Simulation summary

DFT (r2SCAN) run on orthorhombic EuAuAl (Pnma, No. 62) finished: main component Vzz of the EFG tensor at Au = 23.0 ×10²¹ V/m², ηQ(Au) = 0.25
DFT (r2SCAN) run on MgPdIr2O6 (Cmmm) finished: main component Vzz of the EFG tensor at Ir = 11.2 ×10²¹ V/m², ηQ(Ir) = 0.88
DFT (r2SCAN) run on tetragonal RhPtAl (I4mm, No. 107) finished: main component Vzz of the EFG tensor at Pt = 4.35 ×10²¹ V/m², ηQ(Pt) = 0.00
r2SCAN+rVV10 run on Fr3AuCl2 (Immm) finished: main component Vzz of the EFG tensor at Au = 0.74 ×10²¹ V/m², ηQ(Au) = 0.21, absolute value of the nuclear quadrupole coupling constant of gold = 9.77 MHz, highest NQR transition frequency for Au = 4.92 MHz
r2SCAN+rVV10 run on BaSrNiRh (R3m) finished: main component Vzz of the EFG tensor at Ba = -5.35 ×10²¹ V/m², ηQ(Ba) = 0.00, absolute value of the nuclear quadrupole coupling constant of barium = 30.5 MHz, highest NQR transition frequency for Ba = 15.3 MHz, main component Vzz of the EFG tensor at Sr = 0.08 ×10²¹ V/m², ηQ(Sr) = 0.00
DFT (r2SCAN) run on tetragonal ScPt₂Au (P4/mmm, No. 123) finished: main component Vzz of the EFG tensor at Au = -9.08 ×10²¹ V/m², ηQ(Au) = 0.00, absolute value of the nuclear quadrupole coupling constant of gold = 120 MHz, highest NQR transition frequency for Au = 60.0 MHz
DFT (r2SCAN) run on orthorhombic Pd₈Au₂P (Immm, No. 71) finished: main component Vzz of the EFG tensor at Au = 1.44 ×10²¹ V/m², ηQ(Au) = 0.76, absolute value of the nuclear quadrupole coupling constant of gold = 19.1 MHz, highest NQR transition frequency for Au = 10.4 MHz
DFT (r2SCAN) run on rhombohedral Ni₃Au₂Al₂ (R3̄m, No. 166) finished: main component Vzz of the EFG tensor at Au = -10.9 ×10²¹ V/m², ηQ(Au) = 0.00, absolute value of the nuclear quadrupole coupling constant of gold = 144 MHz, highest NQR transition frequency for Au = 72.0 MHz
DFT (r2SCAN) run on tetragonal ScAu₂ (I4/mmm, No. 139) finished: main component Vzz of the EFG tensor at Au = -16.4 ×10²¹ V/m², ηQ(Au) = 0.00
DFT (r2SCAN) run on hexagonal Y₃Pt₂CuIn₃ (P6̄2m, No. 189) finished: main component Vzz of the EFG tensor at Pt = 38.4 ×10²¹ V/m², ηQ(Pt) = 0.00
r2SCAN+rVV10 run on Pd3IrTe8 (C2/m) finished: main component Vzz of the EFG tensor at Ir = 8.88 ×10²¹ V/m², ηQ(Ir) = 0.32, absolute value of the nuclear quadrupole coupling constant of iridium = 175 MHz, highest NQR transition frequency for Ir = 89.1 MHz
r2SCAN+rVV10 run on monoclinic BaRhPtBi₂ (P2₁/m, No. 11) finished: main component Vzz of the EFG tensor at Pt = 2.91 ×10²¹ V/m², ηQ(Pt) = 0.23
DFT (r2SCAN) run on tetragonal Th₂Au (I4/mcm, No. 140) finished: main component Vzz of the EFG tensor at Au = 6.17 ×10²¹ V/m², ηQ(Au) = 0.00
r2SCAN+rVV10 run on monoclinic IrSbSe₄ (C2/m, No. 12) finished: main component Vzz of the EFG tensor at Ir = 6.51 ×10²¹ V/m², ηQ(Ir) = 0.55, absolute value of the nuclear quadrupole coupling constant of iridium = 128 MHz, highest NQR transition frequency for Ir = 67.4 MHz
DFT (r2SCAN) run on orthorhombic Sr₃IrGe₃ (Cmcm, No. 63) finished: main component Vzz of the EFG tensor at Ir = 17.7 ×10²¹ V/m², ηQ(Ir) = 0.71, absolute value of the nuclear quadrupole coupling constant of iridium = 350 MHz, highest NQR transition frequency for Ir = 189 MHz
r2SCAN+rVV10 run on monoclinic La₆OsPt₂Cl₃ (C2/m, No. 12) finished: main component Vzz of the EFG tensor at Os = -12.4 ×10²¹ V/m², ηQ(Os) = 0.13, absolute value of the nuclear quadrupole coupling constant of osmium = 257 MHz, highest NQR transition frequency for Os = 129 MHz
DFT (r2SCAN) run on Fe6IrPt5 (Immm) finished: main component Vzz of the EFG tensor at Ir = 2.77 ×10²¹ V/m², ηQ(Ir) = 0.28, absolute value of the nuclear quadrupole coupling constant of iridium = 54.7 MHz, highest NQR transition frequency for Ir = 27.7 MHz
r2SCAN+rVV10 run on monoclinic MgHgSe₂ (Cm, No. 8) finished: main component Vzz of the EFG tensor at Hg = -45.4 ×10²¹ V/m², ηQ(Hg) = 0.31
DFT (r2SCAN) run on orthorhombic ZrPtAu (Cmcm, No. 63) finished: main component Vzz of the EFG tensor at Zr = -0.15 ×10²¹ V/m², ηQ(Zr) = 0.43, absolute value of the nuclear quadrupole coupling constant of zirconium = 0.659 MHz, highest NQR transition frequency for Zr = 0.191 MHz, main component Vzz of the EFG tensor at Pt = -17.8 ×10²¹ V/m², ηQ(Pt) = 0.18
r2SCAN+rVV10 run on trigonal NaHgScCl₆ (P3̄1c, No. 163) finished: main component Vzz of the EFG tensor at Hg = 3.31 ×10²¹ V/m², ηQ(Hg) = 0.00, absolute value of the nuclear quadrupole coupling constant of mercury = 31.0 MHz, highest NQR transition frequency for Hg = 15.5 MHz
r2SCAN+rVV10 run on monoclinic KNaHgBr₄ (P2₁/m, No. 11) finished: main component Vzz of the EFG tensor at Hg = 10.2 ×10²¹ V/m², ηQ(Hg) = 0.59, absolute value of the nuclear quadrupole coupling constant of mercury = 95.1 MHz, highest NQR transition frequency for Hg = 50.2 MHz
DFT (r2SCAN) run on monoclinic Sr₂LaOsO₆ (P2₁/c, No. 14) finished: main component Vzz of the EFG tensor at Os = 2.17 ×10²¹ V/m², ηQ(Os) = 0.64, absolute value of the nuclear quadrupole coupling constant of osmium = 45.2 MHz, highest NQR transition frequency for Os = 24.1 MHz
DFT (r2SCAN) run on hexagonal CsHg₃F₉ (P6/mmm, No. 191) finished: main component Vzz of the EFG tensor at Hg = -5.88 ×10²¹ V/m², ηQ(Hg) = 0.93
DFT (r2SCAN) run on rhombohedral Sr₂RhPt₃ (R3̄m, No. 166) finished: main component Vzz of the EFG tensor at Pt = -26.6 ×10²¹ V/m², ηQ(Pt) = 0.14
DFT (r2SCAN) run on tetragonal IrPtGa₂ (P4/mmm, No. 123) finished: main component Vzz of the EFG tensor at Ir = 11.6 ×10²¹ V/m², ηQ(Ir) = 0.00, absolute value of the nuclear quadrupole coupling constant of iridium = 229 MHz, highest NQR transition frequency for Ir = 115 MHz, main component Vzz of the EFG tensor at Pt = 16.3 ×10²¹ V/m², ηQ(Pt) = 0.00
DFT (r2SCAN) run on tetragonal BaMgIrGa₂ (P4/mmm, No. 123) finished: main component Vzz of the EFG tensor at Ir = 5.97 ×10²¹ V/m², ηQ(Ir) = 0.00, absolute value of the nuclear quadrupole coupling constant of iridium = 118 MHz, highest NQR transition frequency for Ir = 58.9 MHz
DFT (r2SCAN) run on tetragonal Mn₂FeIr (I4̄m2, No. 119) finished: main component Vzz of the EFG tensor at Ir = 5.53 ×10²¹ V/m², ηQ(Ir) = 0.00, absolute value of the nuclear quadrupole coupling constant of iridium = 109 MHz, highest NQR transition frequency for Ir = 54.5 MHz
r2SCAN+rVV10 run on orthorhombic HgSb₂ (Cmcm, No. 63) finished: main component Vzz of the EFG tensor at Hg = -21.9 ×10²¹ V/m², ηQ(Hg) = 0.16, absolute value of the nuclear quadrupole coupling constant of mercury = 205 MHz, highest NQR transition frequency for Hg = 103 MHz
DFT (r2SCAN) run on tetragonal Sc₄IrIn₃ (P4/mmm, No. 123) finished: main component Vzz of the EFG tensor at Ir = 6.22 ×10²¹ V/m², ηQ(Ir) = 0.00, absolute value of the nuclear quadrupole coupling constant of iridium = 123 MHz, highest NQR transition frequency for Ir = 61.4 MHz
DFT (r2SCAN) run on hexagonal Zr₃Pd₂PtZn₃ (P6̄2m, No. 189) finished: main component Vzz of the EFG tensor at Pt = 13.2 ×10²¹ V/m², ηQ(Pt) = 0.00
DFT (r2SCAN) run on orthorhombic CaIrGe₂ (Immm, No. 71) finished: main component Vzz of the EFG tensor at Ir = -22.0 ×10²¹ V/m², ηQ(Ir) = 0.45, absolute value of the nuclear quadrupole coupling constant of iridium = 435 MHz, highest NQR transition frequency for Ir = 225 MHz
r2SCAN+rVV10 run on tetragonal Au₂InTe₄ (I4₁/amd, No. 141) finished: main component Vzz of the EFG tensor at Au = 20.8 ×10²¹ V/m², ηQ(Au) = 0.12, absolute value of the nuclear quadrupole coupling constant of gold = 275 MHz, highest NQR transition frequency for Au = 138 MHz